DFT results

PBEsol run on AgCuAl2 (space group Cmme) finished: ρ(300 K) = 9.7 uOhm cm
PBEsol run on W4V2CN5 (space group P3m1) finished: E_form = -0.52 eV atom⁻¹
PBEsol run on dicalcium silicate (Ca2SiO4) (space group Fddd, No. 70) finished: lowest optical phonon frequency at Γ (imaginary shown as negative) = 112.6 1/cm, one-third of the trace of the high-frequency dielectric tensor = 3.161, isotropically averaged refractive index n(λ → ∞) = 1.778; vs experiment: Ca2SiO4 (β (larnite), P21/c): refractive index 1.715 (at 589 nm)
PBEsol run on SbTaO4 (space group Cmc2_1, No. 36) finished: E_form = -2.23 eV atom⁻¹